DFT results

Q: What does r2SCAN+rVV10 with HSE06 band edges give for R-3m RbLaS2(0001) on R-3 MnTiO3(0001)?
A: The valence band discontinuity ΔE_v (positive if higher in RbLaS2) is -0.108 eV and the conduction band discontinuity ΔE_c (positive if higher in RbLaS2) is -0.0359 eV.

Task: estimate the r2SCAN+rVV10 with HSE06 band edges result for the hexagonal GaN (11-20)/cubic HfO2 (110) heterojunction, coincidence cell 3.
Answer: valence band discontinuity ΔE_v (positive if higher in GaN) 1.56 eV and conduction band discontinuity ΔE_c (positive if higher in GaN) -0.675 eV
As measured, the interface of GaN with HfO2 has a valence band offset of 0.3 eV (in size) and a conduction band offset of 1 eV (HfO2's edge is the higher, plasma-enhanced ALD film, in situ XPS/UPS).

Q: What does r2SCAN+rVV10 with HSE06 band edges give for the BAs (111)B/InVO4 (010) heterojunction?
A: The valence band discontinuity ΔE_v (positive if higher in BAs) is 3.32 eV and the conduction band discontinuity ΔE_c (positive if higher in BAs) is 0.431 eV.

Task: estimate the r2SCAN+rVV10 with HSE06 band edges result for the SnF4 (001)/cubic CsPbBr3 (110) heterojunction, coincidence cell 2.
Answer: valence band discontinuity ΔE_v (positive if higher in SnF4) -6.25 eV and conduction band discontinuity ΔE_c (positive if higher in SnF4) -1.72 eV

Q: What does r2SCAN+rVV10 with HSE06 band edges give for the ScN (100)/Sc2Si2O7 (010) heterojunction?
A: The valence band discontinuity ΔE_v (positive if higher in ScN) is 3.42 eV and the conduction band discontinuity ΔE_c (positive if higher in ScN) is -2.05 eV.

Task: estimate the r2SCAN+rVV10 with HSE06 band edges result for the MgPSe3 (0001)/cubic HfO2 (111) heterojunction.
Answer: valence band discontinuity ΔE_v (positive if higher in MgPSe3) 0.839 eV and conduction band discontinuity ΔE_c (positive if higher in MgPSe3) -1.59 eV

Q: What does r2SCAN+rVV10 with HSE06 band edges give for Fm-3m CaSe(100) on I4/mmm Ba3In2O6(001)?
A: The valence band discontinuity ΔE_v (positive if higher in CaSe) is 1.95 eV and the conduction band discontinuity ΔE_c (positive if higher in CaSe) is 2.68 eV.

Q: What does r2SCAN+rVV10 with HSE06 band edges give for the hexagonal CdSe (0001)A/GeSb2Te4 (0001) heterojunction, coincidence cell 2?
A: The valence band discontinuity ΔE_v (positive if higher in CdSe) is -0.560 eV and the conduction band discontinuity ΔE_c (positive if higher in CdSe) is 0.670 eV.

Task: estimate the r2SCAN+rVV10 with HSE06 band edges result for the WS2 (0001)/cubic CdS (111)A heterojunction.
Answer: valence band discontinuity ΔE_v (positive if higher in WS2) 0.215 eV and conduction band discontinuity ΔE_c (positive if higher in WS2) -0.392 eV

Task: estimate the r2SCAN+rVV10 with HSE06 band edges result for the trigonal SiO2 (10-10)/tetragonal HfO2 (100) heterojunction.
Answer: valence band discontinuity ΔE_v (positive if higher in SiO2) -0.278 eV and conduction band discontinuity ΔE_c (positive if higher in SiO2) 1.28 eV

Task: estimate the r2SCAN+rVV10 with HSE06 band edges result for the TiO2 (110) (P42/mnm)/MgH2 (110) heterojunction.
Answer: valence band discontinuity ΔE_v (positive if higher in TiO2) -0.783 eV and conduction band discontinuity ΔE_c (positive if higher in TiO2) -2.29 eV

Task: estimate the r2SCAN+rVV10 with HSE06 band edges result for the cubic ZnS (110)/Y3TaO7 (100) heterojunction.
Answer: valence band discontinuity ΔE_v (positive if higher in ZnS) 0.745 eV and conduction band discontinuity ΔE_c (positive if higher in ZnS) -0.916 eV

Q: What does r2SCAN+rVV10 with HSE06 band edges give for the RbF (100)/SrSnO3 (010) heterojunction?
A: The valence band discontinuity ΔE_v (positive if higher in RbF) is -2.65 eV and the conduction band discontinuity ΔE_c (positive if higher in RbF) is 1.52 eV.

Q: What does r2SCAN+rVV10 with HSE06 band edges give for Fm-3m BaF2(110) on I-42d AgGaS2(101)?
A: The valence band discontinuity ΔE_v (positive if higher in BaF2) is -3.83 eV and the conduction band discontinuity ΔE_c (positive if higher in BaF2) is 2.73 eV.

Q: What does r2SCAN+rVV10 with HSE06 band edges give for the KMgF3 (100)/SrF2 (110) heterojunction?
A: The valence band discontinuity ΔE_v (positive if higher in KMgF3) is 0.592 eV and the conduction band discontinuity ΔE_c (positive if higher in KMgF3) is 1.32 eV.

Q: What does r2SCAN+rVV10 with HSE06 band edges give for the CsCl (110)/Bi2O2Te (103) heterojunction?
A: The valence band discontinuity ΔE_v (positive if higher in CsCl) is -2.76 eV and the conduction band discontinuity ΔE_c (positive if higher in CsCl) is 3.62 eV.

Task: estimate the r2SCAN+rVV10 with HSE06 band edges result for the ZnGa2O4 (111)/InGaO3 (0001) heterojunction.
Answer: valence band discontinuity ΔE_v (positive if higher in ZnGa2O4) 0.689 eV and conduction band discontinuity ΔE_c (positive if higher in ZnGa2O4) 1.81 eV

Task: estimate the r2SCAN+rVV10 with HSE06 band edges result for the trigonal Si3N4 (10-10)/SbI3 (01-12) heterojunction.
Answer: valence band discontinuity ΔE_v (positive if higher in Si3N4) -0.751 eV and conduction band discontinuity ΔE_c (positive if higher in Si3N4) 3.20 eV

Q: What does r2SCAN+rVV10 with HSE06 band edges give for the InGaO3 (11-20)/Zn2SnO4 (001) [spinel (100)] heterojunction?
A: The valence band discontinuity ΔE_v (positive if higher in InGaO3) is -0.830 eV and the conduction band discontinuity ΔE_c (positive if higher in InGaO3) is -0.348 eV.

Q: What does r2SCAN+rVV10 with HSE06 band edges give for the rhombohedral InSe (0001)/NdOCl (001) heterojunction (remark: 4f levels left out)?
A: The valence band discontinuity ΔE_v (positive if higher in InSe) is 2.32 eV and the conduction band discontinuity ΔE_c (positive if higher in InSe) is -2.50 eV.

Task: estimate the r2SCAN+rVV10 with HSE06 band edges result for the rhombohedral Al2O3 (01-12)/NiWO4 (120) heterojunction, coincidence cell 2.
Answer: valence band discontinuity ΔE_v (positive if higher in Al2O3) -1.44 eV and conduction band discontinuity ΔE_c (positive if higher in Al2O3) 2.87 eV

Q: What does r2SCAN+rVV10 with HSE06 band edges give for the NaF (100)/CaO2 (001) heterojunction?
A: The valence band discontinuity ΔE_v (positive if higher in NaF) is -3.23 eV and the conduction band discontinuity ΔE_c (positive if higher in NaF) is 0.498 eV.

Task: estimate the r2SCAN+rVV10 with HSE06 band edges result for the Sr3P2O8 (0001)/AlP (110) heterojunction.
Answer: valence band discontinuity ΔE_v (positive if higher in Sr3P2O8) 0.288 eV and conduction band discontinuity ΔE_c (positive if higher in Sr3P2O8) 5.56 eV

Task: estimate the r2SCAN+rVV10 with HSE06 band edges result for I4/mmm CsAuCl3(001) on Pm-3m KHgF3(100).
Answer: valence band discontinuity ΔE_v (positive if higher in CsAuCl3) 0.886 eV and conduction band discontinuity ΔE_c (positive if higher in CsAuCl3) -0.442 eV

Q: What does r2SCAN+rVV10 with HSE06 band edges give for the BeTe (110)/GaP (110) heterojunction?
A: The valence band discontinuity ΔE_v (positive if higher in BeTe) is 0.341 eV and the conduction band discontinuity ΔE_c (positive if higher in BeTe) is 0.512 eV.

Q: What does r2SCAN+rVV10 with HSE06 band edges give for the RbH (100)/BaSnO3 (100) heterojunction?
A: The valence band discontinuity ΔE_v (positive if higher in RbH) is 0.128 eV and the conduction band discontinuity ΔE_c (positive if higher in RbH) is 1.44 eV.

Q: What does r2SCAN+rVV10 with HSE06 band edges give for the cubic CdSe (110)/LaOS (201) heterojunction?
A: The valence band discontinuity ΔE_v (positive if higher in CdSe) is -0.607 eV and the conduction band discontinuity ΔE_c (positive if higher in CdSe) is -1.73 eV.

Q: What does r2SCAN+rVV10 with HSE06 band edges give for the YAlO3 (001)/NdGaO3 (001) heterojunction, coincidence cell 2 (remark: 4f levels left out)?
A: The valence band discontinuity ΔE_v (positive if higher in YAlO3) is 0.0170 eV and the conduction band discontinuity ΔE_c (positive if higher in YAlO3) is 1.70 eV.

Q: What does r2SCAN+rVV10 with HSE06 band edges give for the BaHfN2 (001)/RbLaSe2 (10-14) heterojunction?
A: The valence band discontinuity ΔE_v (positive if higher in BaHfN2) is 1.13 eV and the conduction band discontinuity ΔE_c (positive if higher in BaHfN2) is 0.404 eV.

Q: What does r2SCAN+rVV10 with HSE06 band edges give for the LiI (100)/Zn2SnO4 (001) [spinel (100)] heterojunction?
A: The valence band discontinuity ΔE_v (positive if higher in LiI) is 1.83 eV and the conduction band discontinuity ΔE_c (positive if higher in LiI) is 3.98 eV.

Q: What does r2SCAN+rVV10 with HSE06 band edges give for the cubic ZnS (110)/ZnAl2Se4 (001) heterojunction, coincidence cell 4?
A: The valence band discontinuity ΔE_v (positive if higher in ZnS) is -0.663 eV and the conduction band discontinuity ΔE_c (positive if higher in ZnS) is -0.488 eV.

Task: estimate the r2SCAN+rVV10 with HSE06 band edges result for the CuInSe2 (103)/Sr3V2O8 (01-15) heterojunction.
Answer: valence band discontinuity ΔE_v (positive if higher in CuInSe2) 3.25 eV and conduction band discontinuity ΔE_c (positive if higher in CuInSe2) -1.24 eV